Q: What does PBE linear response give for LiMnAuAl [F4̄3m] (transition: Curie)?
A: The paramagnetic Curie temperature θp from linear-response theory is 1045 K and the magnon band width W_mag (linear-response method) is 164 meV.

Q: What does PBEsol against the same mixture give for Ca2Be2ZrN4 [P21/c] (compare: mixture)?
A: The PBEsol energy relative to the mixture of competing phases is 45 meV atom⁻¹.